[RPBE-D3//r2SCAN+rVV10] ZrCl4 on NH2-functionalized α-cristobalite SiO2(101) (4.9 NH2 per nm²), molecular adsorption, coverage 0.61 nm⁻² (remark: not checked against measurements; the surface is metastable, as it has a lower form): binding energy to the surface (negative if bound) = -1.36 eV
[r2SCAN+rVV10//rev-vdW-DF2] TaCl5 adsorbed on Ta-precovered (17.9 nm⁻²) Al-terminated Al3Ta(110), cell cross-section 1.4 nm^2 (remark: the same calculation in rev-vdW-DF2 missed its lab check on clean surfaces; an adsorbed state may be short-lived; it may split as it lands): ΔE_ads (negative for stable adsorption) = -7.76 eV, ΔE_ads relative to the clean surface (positive = weaker adsorption) = -5.19 eV
[RPBE-D3//r2SCAN+rVV10] Zr(NEtMe)4 adsorbed on bare wurtzite ZnO(10-10), molecular adsorption, coverage 0.54 nm⁻² (remark: not checked against measurements): binding energy to the surface (negative if bound) = -3.85 eV
[rev-vdW-DF2] TiBr4 adsorbed on Al-terminated Al3Ti(110) precovered with 3.6 CH3CH(CH2)CH3 per nm², 1.4 nm² cell (remark: this method missed its lab check on clean surfaces; the program warned about an electronic state; an adsorbed state may be short-lived): ΔE_ads (negative for stable adsorption) = -0.67 eV